Simulation summary

Task: estimate the r2SCAN with spin–orbit coupling + Boltzmann transport with a constant mean free path result for YNi2Si2 in I4/mmm, #139 (crystal structure from r2SCAN) (remark: the same calculation in r2SCAN missed its lab check; the mean Hall coefficient's sign depends on the scattering that is assumed).
Answer: normal Hall coefficient at 295 K (low field along a, negative for n-type conduction) 0.458 ×10⁻¹⁰ m³/C, R_H (ordinary, B → 0, B ∥ c, T = 295 K, negative if electron-like) -1.21 ×10⁻¹⁰ m³/C and direction-averaged initial slope dρ_H/dB of the ordinary Hall resistivity at 295 K (negative if electron-like) -0.097 ×10⁻¹⁰ m³/C

Task: estimate the transition-state theory on ωB97M-V//r2SCAN+rVV10 result for trimethylaluminium adsorbed on amorphous SiO2 surface bearing 4.1 OH groups per nm² (supercell area of 1.45 nm²) (remark: not checked against measurements; one patch of a glass that a learned potential made; the slab has a lower form).
Answer: Arrhenius activation energy E_a,des for desorption of the intact molecule, T = 250 °C 0.99 eV, decadic logarithm of the molecular desorption rate constant in s⁻¹ at 150 °C 6.4, decadic logarithm of the molecular desorption rate constant in s⁻¹ at 250 °C 8.6, decadic logarithm of the molecular desorption rate constant in s⁻¹ at 350 °C 10.2 and decadic logarithm of the molecular desorption rate constant in s⁻¹ at 450 °C 11.2

Q: What does r2SCAN+rVV10 give for a 180° domain wall on the (100) plane of Pca2_1 ZrO2 (with the tetragonal pattern reversed and the polar layers shifted by half a cell) (remark: not checked against measurements)?
A: The computed band gap (of a single domain, on the supercell's k-mesh) is 4.40 eV, the computed band gap (with the walls, on the supercell's k-mesh) is 4.33 eV, the valence band edge relative to the single-domain value is 0.02 eV and the change in conduction band minimum from the single-domain value is -0.05 eV.

Task: estimate the r2SCAN+rVV10 result for Hf0.5Zr0.5O2:Fe (Pca2₁, 18.8% cation-site substitution, 4.69% of O sites vacant for charge balance) (stress-free, one Hf13Zr13Fe6O61 SQS, homogeneous ferroelectric reversal along the tetragonal-mediated path) (remark: an electronic state is unsure; the tetragonal structure is no minimum here, so the path may pass by others).
Answer: V_TS per cation 33.03 Å³ and computed band gap (at the transition state) 1.56 eV

Task: estimate the r2SCAN ΔSCF on r2SCAN+rVV10 geometries result for a C atom (in C2H5; bonded to 3 H and C) of reacted AlEt3 (split into C4H10Al (on Ge) and C2H5 (on Si)) on Si0.5Ge0.5(100)-(2×1):H with one H per dimer atom (areal coverage of 0.82 per square nanometer) (remark: not checked against measurements; one random arrangement of the alloy; other products may be lower).
Answer: E_B(C 1s) − E_B(C 1s of C bonded to 3 H and C in gaseous AlEt3) -0.37 eV, initial-state part of the C 1s shift (relative to C bonded to 3 H and C in gaseous AlEt3) 1.13 eV and final-state (screening) part of the C 1s shift (relative to C bonded to 3 H and C in gaseous AlEt3) -1.50 eV

Q: What does transition-state theory on optB88-vdW//r2SCAN+rVV10 give for the reaction N-H* + HfI4 → N-HfI3* + HI at a full inhibitor layer of butanal (bound by butanal → C4H8O*; 0.9 per nm²) on a-Si3N4 surface bearing 4.3 NH2 groups and 4.3 NH groups per nm² (1.16 nm² slab cell, gas phase at 10 Pa) (remark: not checked against measurements; its edge-sharing tetrahedra may be unusually reactive; one patch of a glass that a learned potential made; the slab has a lower form; with estimated vibrations)?
A: The Arrhenius activation energy of the reaction from the adsorbed state at 250 °C is 0.49 eV, the common logarithm of the forward reaction rate coefficient (per second, from the adsorbed state) at 250 °C is 8.4 and the log10 of the reaction probability at 250 °C is 0.0.

Task: estimate the CCSD(T)//PBE0-D3(BJ) result for the gas-phase reaction AlMe2Cl + H2O → AlMeCl(OH) + CH4 (remark: not checked against measurements).
Answer: enthalpy of reaction at 298 K -140.8 kJ/mol

Q: What does DFT (PBEsol) give for Ba-doped rock-salt MgO (4 Ba replacing Mg in 16 formula units) (single quasirandom configuration, fully relaxed at zero pressure) (remark: not checked against measurements; the rock-salt cell is probably only metastable; the rock-salt cell is partly reconstructed)?
A: The energy relative to 0.75 rock-salt MgO + 0.25 rock-salt BaO is 489.6 meV per formula unit.

Task: estimate the harmonic transition-state theory on rev-vdW-DF2 result for the reaction Ru(EtCp)(dmpd)* → Ru(cyclo[C(CHCH3)CHCHCHCH])(dmpd)* + H* on Ru(0001) precovered with 0.6 dmpd per nm² (1.59 nm² cell, dmpd: 2,4-dimethylpentadienyl) (remark: this method missed its lab check on clean surfaces' barriers; any barrier to entering the layer is left out; may be too fast, as any rise to the separated fragments isn't counted).
Answer: log10 γ (reaction probability per gas-phase collision with the surface, no blocking by the layer, 300 °C) 0.0

Task: estimate the HSE06 on r2SCAN geometries result for an ordered alloy with As substituting for 1 of 8 Si atoms in Si in Fd-3m, #227 (cell formula Si7As, SG P-43m, charge 0, tensile axis [111], other σ_ij = 0) (remark: not checked against measurements; earlier instabilities weren't tested).
Answer: tensile σ_ideal (estimated at r2SCAN ε_peak) 15.8 GPa

Task: estimate the r2SCAN ΔSCF on r2SCAN+rVV10 geometries result for an F atom (bonded to Si; one of 2 alike) of intact adsorbed SiF4 on bare, unpassivated (001) surface of the C54 polymorph of TiSi2 (areal coverage of 0.64 per square nanometer) (remark: not checked against measurements; the thin slab distorts; the surface is metastable, as it has a lower form; a bond of the surface opens).
Answer: F 1s CLS vs. Si-bonded F in gas-phase SiF4 (WF of the adsorbate-free surface added) -4.30 eV, F 1s BE shift, initial-state part (adsorbate-free surface WF added, reference: F bonded to Si in gas-phase SiF4) -1.71 eV and final-state term of ΔBE(F 1s) vs. F bonded to Si in gas-phase SiF4, after adding the work function Φ of the adsorbate-free surface -2.59 eV

Q: What does scalar-relativistic r2SCAN give for a pair of neutral Ca and Zr atoms in vacuum (lowest state found, positive when the dipole vector (− to +) points toward Zr)?
A: The dipole moment at a separation of 0.6 Å is 1.61 D, the dipole moment at a separation of 0.7 Å is 2.85 D, the dipole moment at a separation of 0.8 Å is 1.98 D, the dipole moment at a separation of 0.9 Å is 1.17 D, the dipole moment at a separation of 1 Å is 0.08 D and the dipole moment at a separation of 1.1 Å is 0.19 D.